First-principles data

formula & case & theory & remark & result \\
\hline
Si(100)-(2×1):H with H–Si–Si–H dimers & O atom (in C3H9HfO3; bonded to C and Hf; one of 3 alike) of the adsorbed product of the step Si-H* + Hf(OMe)4 → Si-Hf(OMe)3* + MeOH, coverage 0.85 × 10¹⁴ cm⁻² & r2SCAN+rVV10 & the product may have lower forms & bond length O-C 1.40 Å; bond length O-Hf 1.90 Å; height above the adsorbate-free surface's top heavy atom 3.5 Å \\
SiO$_{2}$ (amorphous, dried, strained and exposed Si, free OH: 1.4/nm²) & O atom (in C7H6O; bonded to C, and to Si of the surface) of reacted benzaldehyde (inserted into a surface Si-O bond), coverage 0.69 × 10¹⁴ cm⁻² & r2SCAN+rVV10 & one small patch, and a learned potential made the glass; the surface is metastable, as it has a lower form; other products may be lower & bond length O-C 1.40 Å; bond length O-Si (to the surface) 1.63 Å; height above the adsorbate-free surface's top heavy atom 0.1 Å \\
bare Mo(110) & O atom (bonded to C, and to Mo of the surface) of intact adsorbed tricarbonyl(2,3-dimethylbutadiene)ruthenium, coverage 0.89 per nm² & r2SCAN+rVV10 & at best metastable, as a reacted form is lower & bond length O-C 1.27 Å; bond length O-Mo (to the surface) 2.15 Å; height above the adsorbate-free surface's top heavy atom 2.2 Å \\
HfO$_{2}$($\bar{1}$11) (monoclinic, hydroxylated, 2.3 terminal OH nm⁻² + 2.3 bridging OH nm⁻²) & O atom (in C3H5O2; bonded to C, and to Hf of the surface; one of 2 alike) of reacted EtCOOH (split into C3H5O2 (on Hf) and H (on O)), coverage 0.76 × 10¹⁴ cm⁻² & r2SCAN+rVV10 & other products may be lower & bond length O-C 1.26 Å; bond length O-Hf (to the surface) 2.20 Å; height above the adsorbate-free surface's top heavy atom 0.3 Å \\
Ru(0001)-(2×2) with 0.25 ML of O in hcp sites & O atom (in C5CrO5; bonded to C, and to Ru of the surface; one of 2 alike) of reacted Cr(CO)6 (split into C5CrO5 (on Ru) and CO (on Ru)), coverage 0.99 × 10¹⁴ cm⁻² & r2SCAN+rVV10 & other products may be lower & bond length O-C 1.23 Å; bond length O-Ru (to the surface) 2.12 Å; height above the adsorbate-free surface's top heavy atom 0.9 Å \\